First-principles data

When a Zn atom (bonded to 5 O; 2.73 Å from the defect) at an O vacancy holding one H (charge +1; as H on metal; the missing O was bonded to 1 In and 2 Ga; nearest metals Ga at 1.9 Å, Ga at 2.1 Å, In at 2.3 Å, Zn at 2.8 Å and Zn at 3.1 Å) in amorphous InGaZnO4 (a-InGaZnO4) is calculated with r²SCAN (remark: not checked against measurements; a learned potential made the glass; includes a lasting rearrangement of the glass; without the cell's charged background, about 0.2 eV higher per unit of positive charge; with the core hole its sign may differ), the initial-state Zn 1s core-level shift (CLS) from the mean Zn binding energy in the defect-free film is -0.24 eV and the Zn 1s binding energy shift without final-state effects, relative to the same atom in the absence of the defect is -0.09 eV.